DFT results

Hf<sub>2</sub>Ni<sub>3</sub>Si (No. 194) by DFT (r2SCAN) → magnetic moment 0.00 μB per atom
cubic Ca<sub>3</sub>PCl<sub>3</sub> by DFT (r2SCAN) → magnetic moment 0.00 μB per atom
BaV<sub>3</sub>O<sub>8</sub> (No. 11) by r2SCAN+U+rVV10 → magnetic moment 0.00 μB per atom
Ag<sub>2</sub>CuSbS<sub>4</sub> (No. 82) by DFT (r2SCAN) → magnetic moment 0.00 μB per atom
CaW<sub>2</sub>O<sub>6</sub> (No. 62) by hybrid DFT (HSE06) (remark: the magnetic order is undecided) → magnetic moment 0.11 μB per atom
RaBa3N2F2 (Cm) by DFT (r2SCAN) → magnetic moment 0.00 μB per atom
Cu<sub>8</sub>Ag (No. 71) by DFT (r2SCAN) → magnetic moment 0.00 μB per atom
K<sub>12</sub>Au<sub>5</sub>Bi (No. 71) by DFT (r2SCAN) (remark: the magnetic order is undecided) → magnetic moment 0.06 μB per atom
KLa<sub>2</sub>CuSe<sub>4</sub> (No. 63) by r2SCAN+rVV10 → magnetic moment 0.00 μB per atom
LiTlCl2 (Cmcm) by r2SCAN+rVV10 → magnetic moment 0.00 μB per atom
Li5Ni3Mn2O10 (P-1) by r2SCAN+U → magnetic moment 0.00 μB per atom
C40 CrSi2 (P6222) by DFT (r2SCAN) → magnetic moment 0.00 μB per atom
YSc<sub>3</sub>O<sub>6</sub> (No. 206) by DFT (r2SCAN) → magnetic moment 0.00 μB per atom
BaAlO(BO3) (P-6) by r2SCAN+rVV10 → magnetic moment 0.00 μB per atom
CuV2O6 (P-1) by r2SCAN+U (remark: the magnetic order is undecided) → magnetic moment 0.00 μB per atom
Na<sub>2</sub>MnO<sub>3</sub> (No. 12) by DFT (r2SCAN) → magnetic moment 0.00 μB per atom